DFT results

Task: estimate the PBEsol result for a sheet of TiHfPTe2.
Answer: work function Φ 4.98 eV

Q: What does SevenNet-l3i5 (machine-learned potential) give for ordered CuBr0.5I0.5 (space group Pmc21, #26) (using the Cu2ClI cell parameters)?
A: The isotropic shear modulus μ (Hill approximation) is 9.99 GPa and the modulus of elasticity (Hill average) is 28.36 GPa.

Q: What does HSE03 give for a sheet of CdPbO2 (under an in-plane biaxial strain of +2%)?
A: The valence band maximum below the vacuum level is 4.51 eV.

Q: What does PBEsol give for ordered Ta0.125Nb0.875P (space group P2/m, #10)?
A: The E_form is -0.67 eV atom⁻¹.

Q: What does PBEsol give for PtPdAu2 (space group P2/m) (remark: doubtful)?
A: The density of states N(E) averaged over approximately EF ± 0.4 eV is 0.646 states/eV per atom.

Task: estimate the PBE+U result for Li4Sc3Mn3O12 (space group F222, #22).
Answer: cell volume per atom 10.7 Å³/atom

Task: estimate the PET-MAD-S 1.6 (machine-learned potential) result for In2TeS (space group Fmmm) (+1.6% uniaxial strain along [001], other dimensions held).
Answer: energy relative to the unstrained structure 0.774 meV atom⁻¹ and tension-positive uniaxial stress 0.506 GPa

Task: estimate the PBE result for VTiGe2 (space group Immm, #71).
Answer: density of states N(E) averaged over approximately EF ± 0.4 eV 0.669 states/eV per atom

Q: What does PBE give for Ni6Ga6Sb (space group Immm, #71)?
A: The largest on-site spin moment is 0.000 Bohr magnetons.

Q: What does LDA give for In2AlP3 (space group P3m1, #156)?
A: The cell volume per atom is 23.0 Å³/atom.

Task: estimate the optB88-vdW result for Au3Cd (space group Pm-3m, #221) (remark: without LO-TO splitting).
Answer: maximum zone-center phonon frequency (no LO-TO splitting) 148 1/cm

Task: estimate the PBEsol result for IrCoNiSi6 (space group I4mm, #107) (at 6 gigapascals).
Answer: cell volume per atom 13.1 Å³/atom